Calculated properties

CdCo2Ge (Fm-3m) by PBEsol -> density of states within about 0.2 eV of the Fermi level 0.724 states/eV per atom, mean Fermi velocity 2.957 10⁵ m/s, spin polarisation near the Fermi level 33.12 %, largest spin moment on one atom 0.300 μB
OsO2 (P42/mnm) by LDA -> density of states within about 0.2 eV of the Fermi level 0.482 states/eV per atom